cubic PtAl (P2₁3), suspended (100)-oriented film, 0.24 nm in thickness,, 2-atomic-layer slab, Al/Pt termination on both sides, each cleaved 0.92 Å above the next Al/Pt layer, in-plane current along the less conductive <100> direction at 300 K | RPBE on rescaled r2SCAN geometries (remark: not checked against measurements) | ballistic conductance per unit width at E − E_F = -0.2 eV 3.84 G₀/nm | ballistic conductance per unit width at E − E_F = -0.1 eV 3.93 G₀/nm | ballistic conductance per unit width at E − E_F = +0.1 eV 4.06 G₀/nm | ballistic conductance per unit width at E − E_F = +0.2 eV 4.11 G₀/nm
surface reaction WO₂Cl₂(ads) + Si(ads) → WO₂Cl(ads) + SiCl(ads) on W(110) | harmonic transition-state theory on RPBE//rev-vdW-DF2 (remark: a pose with a barely broken bond is lower) | 200 °C forward rate constant per site at unit coverages, log10(k/s⁻¹) 10.1 | 300 °C forward rate constant per site at unit coverages, log10(k/s⁻¹) 10.6 | 400 °C forward rate constant per site at unit coverages, log10(k/s⁻¹) 10.9
bare Ir(111), C atom (in C8H13Pt; bonded to 3 C) of the adsorbed product of the step Pt(MeCp)Me3 → Pt(MeCp)Me2* + Me*, coverage 0.98 per nm² | RPBE ΔSCF on r2SCAN+rVV10 geometries (remark: not checked against measurements; the product may have lower forms) | core-level C 1s binding-energy shift (relative to C bonded to 3 C and Pt in gaseous Pt(MeCp)Me3, after adding the adsorbate-free surface's work function) -1.63 eV
single-layer MoS₂ with an amorphous Al₂O₃ overlayer, mean line of the regular Al atoms inside the amorphous Al2O3 in a stack | PBEsol on HSE06+D3(BJ) geometries (remark: one small model of the interface; the frozen core made Al's shifts 12% off in test molecules) | standard deviation of the initial-state Al 2p core-level shift across atoms 0.37 eV
the gas-phase insertion TaF5 + SiH2 → Ta(SiH2F)F4 | r2SCAN-D4//ωB97X-D3(BJ) (remark: the same calculation in ωB97M-V missed its lab check on transition metals' reaction enthalpies) | Δ_rH(298 K) -186.1 kJ/mol
WSe₂ (2H polytype, P63/mmc) containing 3.2×10²⁰ Nb atoms per cm³ on 2% of its W lattice sites, layered crystal in bulk form, neutral dopant superlattice, r2SCAN+rVV10 cell parameters of the undoped host, SOC excluded | TASK on r2SCAN+rVV10 geometries (remark: not checked against measurements) | band velocity renormalization v/v_undoped at the Fermi surface (corrected for Brillouin-zone folding) 0.98 | band-unfolding weight on the Fermi surface 82 % | projection of the band onto Nb atoms at the Fermi surface 5.4 % | projected weight of the undoped band on the atom to be replaced, at the Fermi surface 1.4 %
the reaction MoF6* + H* → MoF5* + HF* on Mo/N-terminated β-Mo2N(001) | rev-vdW-DF2 (remark: this method missed its lab check; the saddle has no imaginary mode on a rigid slab; a lower path, on which other bonds change too, may exist) | E_a relative to separately adsorbed reactants 1.02 eV
CCCCC adsorbed on Al/Ir-terminated IrAl(110) | RPBE//rev-vdW-DF2 (remark: the same calculation in rev-vdW-DF2 missed its lab check) | E_form using CH₄ gas and H₂ gas as references 11.10 eV
amorphous indium zinc oxide with an atomic In:Zn ratio of 1:1, Zn atom (bonded to 4 O; 3.21 Å from the defect) at interstitial H (charge -1; as H on metal; nearest metals Zn at 1.8 Å, In at 1.9 Å, Zn at 2.0 Å, Zn at 3.0 Å and In at 3.1 Å) | HSE06 on r2SCAN geometries (remark: such values missed their lab check; a learned potential made the glass; it may ionize in a larger cell; usually not the lowest form at this charge; the sign means little, as η is near 1) | ⁶⁷Zn C_Q 15.0 MHz
orthorhombic Y₂Ir₃Ge₅ (Ibam), r²SCAN meta-GGA geometry, axes labelled b, a, c from longest to shortest | HSE06 | G/A (ballistic) across (001) 0.246 ×10¹⁵ S/m² | G/A (ballistic) across (100) 0.221 ×10¹⁵ S/m² | G/A (ballistic) across (010) 0.259 ×10¹⁵ S/m² | G/A (ballistic) across (110) 0.254 ×10¹⁵ S/m² | G/A (ballistic) across (101) 0.242 ×10¹⁵ S/m² | G/A (ballistic) across (011) 0.252 ×10¹⁵ S/m²
germanium adatom on a free-standing trigonal-prismatic (2H) MoS₂ monolayer | r2SCAN+rVV10+SOC (remark: such values missed their lab check) | ε(+2/+1) − E_v 0.01 eV | E_c − ε(+2/+1) 1.72 eV | ε(+2/+1) − E_vac -6.11 eV | ε(+1/0) − E_v 0.85 eV | E_c − ε(+1/0) 0.88 eV | ε(+1/0) − E_vac -5.27 eV
Ge dangling bond with two Ge and one Si back-bond near the SiO₂/Si₀.₂₅Ge₀.₇₅(001) interface, the Si₀.₂₅Ge₀.₇₅ relaxed, 0.5 Å into the Si0.25Ge0.75 from interface 2, total charge 0, reaction: Ge• + H2 → Ge-H + H | r2SCAN+rVV10 (remark: one path at one site in one model; the released atom ends up bonded, not free; the same calculation in HSE06 missed its lab check) | apparent reaction barrier measured from the isolated neutral dangling bond and gaseous H₂ 0.83 eV | energy of the final state with respect to the neutral dangling bond plus free H₂ -0.09 eV | reaction energy from isolated reactants to isolated products 1.33 eV
bilayer of MoSSe (S-Mo-Se from the bottom) on MoSSe (Se-Mo-S from the bottom) midway between AbA BaB and AbA CbC stacking, stacking notation starts at the bottom, capitals mark anions | optB86b-vdW (remark: not checked against measurements; sensitive to the choice of valence shells) | energy difference ΔE with respect to the AbA BaB stacking order 17.65 meV per unit cell | spacing of the atomic planes bounding the van der Waals gap 3.137 Å
tetragonal Mo₅Si₃ (I4/mcm), 0.2 at.% Mo-rich | r2SCAN + transition-state theory with r2SCAN vibrations (remark: this method missed its lab check on diffusion in compounds; a lower path may exist) | activation energy for net-transport (non-tracer) diffusion of whole formula units along the c axis at 300 °C 3.66 eV | log10 D_c of whole formula units (D_c in cm²/s, net transport along c, not tracer) at 100 °C -49.4 | log10 D_c of whole formula units (D_c in cm²/s, net transport along c, not tracer) at 300 °C -32.1 | log10 D_c of whole formula units (D_c in cm²/s, net transport along c, not tracer) at 400 °C -27.3 | c-axis Arrhenius prefactor of the net-transport diffusivity of formula units, non-tracer 1 cm²/s | activation volume of the effective mass-transport diffusion coefficient of complete formula units, non-tracer, ∥ c 0.60 atomic volumes
gas-phase dissociation IrCp(CO)(OH2)⁻ (in loosely held pieces) → Ir(CO)(OH2) + Cp⁻ | ωB97M-V//ωB97X-D3(BJ) (remark: not checked against measurements) | ΔE of dissociation at 0 K 2.28 eV
amorphous indium gallium zinc oxide with an atomic ratio of In:Ga:Zn = 4:2:3, O atom (bonded to 1 In and 2 Ga; 3.29 Å from the defect) at an O vacancy holding one H (charge +1; as H on metal; the missing O was bonded to 2 In and 1 Zn; nearest metals In at 2.0 Å, Zn at 2.1 Å, In at 2.1 Å, Ga at 3.5 Å and In at 3.5 Å) | r²SCAN (remark: not checked against measurements; a learned potential made the glass; without the cell's charged background, about 0.2 eV higher per unit of positive charge; with the core hole its sign may differ) | initial-state chemical shift of the O 1s binding energy from its mean in the defect-free film 0.62 eV | initial-state oxygen 1s core-electron binding energy minus that of the same atom without the defect -0.06 eV
the gas-phase dissociative ionization e⁻ + S2F2 → SSF + F⁺ + 2 e⁻, parent molecule: disulfur difluoride | ωB97M-V//ωB97X-D3(BJ) (remark: not checked against measurements) | thermochemical threshold at 0 K 20.66 eV
hydroxylated monoclinic HfO₂(1̄11) with 2.3 terminal and 2.3 bridging OH/nm², reaction O-Hf(NEt2)3* + H2O → O-Hf(NEt2)2(OH)* + HNEt2 (co-reactant's ligand exchange; following O-H* + Hf(NEt2)4 → O-Hf(NEt2)3* + HNEt2; the grafted Hf is bonded to two O of the surface), 1.31 nm² surface cell | r2SCAN+rVV10 (remark: not checked against measurements) | adsorption energy before reaction (negative if bound) -1.32 eV | reaction energy from separated reactants to separated products -1.17 eV | E(adsorbed products) − E(separated reactants), before desorption -0.41 eV
gaseous SeCl2⁺, doublet, cation of: selenium dichloride | ωB97X-D3(BJ) | harmonic frequency ω_1 (of 3 modes, lowest first) 190 cm-1 | harmonic frequency ω_2 (of 3 modes, lowest first) 498 cm-1 | harmonic frequency ω_3 (of 3 modes, lowest first) 510 cm-1
monoclinic ZrO₂ (P2₁/c), W_Zr defect, N↑ − N↓ equivalent to 1 μB at q = +1 and 2 μB at q = 0 | HSE06 (remark: the host also self-traps holes; such barriers missed their lab check, and real ones can be far lower) | Marcus activation energy for hole capture by the defect in charge state 0 1.71 eV
electron-induced dipolar dissociation of gaseous RuO₃ into O⁻ and RuO₂⁺ | PBE0-D3(BJ)//ωB97X-D3(BJ) (remark: not checked against measurements) | thermochemical threshold at 0 K 12.69 eV
amorphous InGaZnO4 (cooled at 270 K/ps), O atom (bonded to 2 In and 1 Zn; 3.26 Å from the defect) at an O vacancy holding one H (charge +1; as H on metal; the missing O was bonded to 1 In and 3 Zn; nearest metals Zn at 1.9 Å, Zn at 1.9 Å, Zn at 2.3 Å, In at 2.4 Å and Ga at 3.6 Å) | HSE06 on r2SCAN geometries (remark: such values missed their lab check; a learned potential made the glass) | ¹⁷O quadrupole coupling C_Q (eQV_zz/h) 5.65 MHz
amorphous indium zinc oxide with an atomic In:Zn ratio of 1:3, O atom (neighbours Zn at 1.89 Å (which has 4 O), Zn at 2.02 Å (4 O), In at 2.10 Å (6 O), Zn at 2.14 Å (4 O)), pristine structure from quench run 1, 1 eV line broadening, absolute energy scale set by the measured peak of ZnO | r2SCAN with half a core hole (remark: not checked against measurements; a learned potential made the glass) | O K-edge σ_abs at peak 1 of 3 1.18 Mb | X-ray absorption cross-section σ at the 2nd of 3 O K-edge peaks 0.91 Mb | oxygen K-edge X-ray absorption cross section at peak 3 of 3 0.54 Mb
4H-SiC (P6₃mc), Na_C defect, 4H phase, 1×10²⁰ cm⁻³ of off-center Na_C(h) in the +3 charge state, akin to a vacancy-interstitial complex, without electron-phonon scattering, orientationally averaged | PBEsol (partly with r2SCAN force constants) + T-matrix and Boltzmann transport (remark: the same calculation in r2SCAN missed its lab check on dopants that give free carriers; the defect's scattering is probably a little low; from a small supercell, whose images affect the defect strongly; rough, as a distortion around the defect is nearly unstable) | phonon thermal conductivity k_ph at 300 K for a Casimir length of 20 nm 22.1 W m-1 K-1 | phonon thermal conductivity k_ph at 300 K for a Casimir length of 100 nm 42.9 W m-1 K-1 | phonon thermal conductivity k_ph at 300 K for a Casimir length of 1000 nm 67.0 W m-1 K-1